We ran r2SCAN on F on O's site next to a vacancy of La in hexagonal La2O3 (space group P-3m1) (charge -2, on the O site with 4 La at 2.37 to 2.45 Å) (remark: such values missed their lab check, which had only other elements) and found that its mean La 3d BE shift vs. defect-free bulk in the initial-state approximation (2 atoms 3.1 Å from the defect centre, lower-valued of 2 groups at this distance) is -0.10 eV, its initial-state La 3d core-level binding energy shift relative to the pristine crystal for an atom 3.1 Å from the defect center (higher value of 2 inequivalent site types at that distance) is -0.02 eV, its initial-state La 3d core-level binding energy shift relative to the pristine crystal for an atom 3.5 Å from the defect center is -0.07 eV, its initial-state La 3d core-level binding energy shift relative to the pristine crystal for an atom 4.5 Å from the defect center is 0.00 eV and its initial-state La 3d BE shift vs. the perfect crystal (avg. of 2 atoms, 5.3 Å from defect center) is -0.46 eV.